{"compound": "orthorhombic Cd2HgS2Te", "space_group": "No. 44", "method": "DFT-HSE06", "theoretical band gap [eV]": 0.95}
{"compound": "Mg2Cd8S6TeSe3", "space_group": "Pm", "system": "at 4 GPa", "method": "DFT-HSE06", "theoretical band gap [eV]": 1.87}
{"compound": "monoclinic Ge3Sn2Se2Te3", "space_group": "No. 12", "method": "DFT-PBEsol", "theoretical band gap [eV]": 0.00}
{"compound": "NiAgB2Cl8", "space_group": "P-3m1", "method": "LDA+U", "theoretical band gap [eV]": 0.00}